Simulation summary

## interstitial O at the Σ3 (112)[1-10] symmetric tilt grain boundary in L12 Al3Sc, one solute atom per 1.64 nm²
RPBE results
remark: not checked against measurements
interstitial segregation energy from bulk Al₃Sc at the lowest-energy segregation site (negative if exothermic): -1.03 eV